Calculated properties

- monoclinic GeTeSe4 [Cm, no. 8]: r2SCAN+rVV10 crystal density 4.86 g/cm³, decomposition energy ΔEd (compound minus competing phases) 50 meV atom⁻¹, cohesive energy 3.00 eV atom⁻¹
- AgBBr4 [I-4]: HSE06 calculated band gap 4.70 eV
- rhombohedral Hf3YN3 [R-3m, no. 166]: r²SCAN ΔHf -1.70 eV atom⁻¹
- monoclinic WTaCuO7 [C2/m, no. 12]: r2SCAN+rVV10 ΔHf -2.02 eV atom⁻¹
- triclinic Zn4CO [P1, no. 1]: r²SCAN ΔHf -0.46 eV atom⁻¹
- tetragonal InCsO2 [I-42d, no. 122]: r2SCAN+rVV10 ΔHf -1.73 eV atom⁻¹
- rhombohedral Zn2Ni2O5 [R-3m, no. 166]: r2SCAN+U net spin moment 0.00 μ_B/atom
- monoclinic Tc4Li2O9 [C2/c, no. 15]: r²SCAN incompressibility 142 GPa
- rhombohedral Sc2N [R-3m, no. 166]: r²SCAN net spin moment 0.00 μ_B/atom
- monoclinic AlHTe [P2_1/c, no. 14]: r2SCAN+rVV10 crystal density 4.10 g/cm³, decomposition energy ΔEd (compound minus competing phases) 27 meV atom⁻¹, cohesive energy 3.16 eV atom⁻¹
- Cs2HgSn [Cmcm], (110) surface: r²SCAN γ_surf 0.22 J/m^2
- Ba3Tc2O7 [I4/mmm]: HSE06 calculated band gap 2.87 eV
- LiGaAl2As2Se2 [P-4m2], light: 520, lifetime: 1, gap: HSE06, bands: semilocal, shift: -0.15: a photovoltaic cell's simulation (drift-diffusion from r2SCAN and HSE06, with an input set by hand) (remark: with an input set by hand) power conversion efficiency under 520 nm laser illumination 53.9 %, open-circuit voltage under 520 nm laser illumination 1.68 V, zero-bias spectral responsivity (SR) at a laser wavelength of 520 nm 380 mA/W, fill factor under 520 nm laser illumination 85 %
- hexagonal Nb2AlN3(20-21) surface [P6_3/mmc, no. 194]: r²SCAN γ_surf 2.63 J/m^2
- YScAl2O6 [Pmc21]: r²SCAN G-modulus 125 GPa, Young's modulus 316 GPa
- orthorhombic CoBaN [Cmcm, no. 63]: GGA-PBEsol mean atomic volume 20.1 Å³ per atom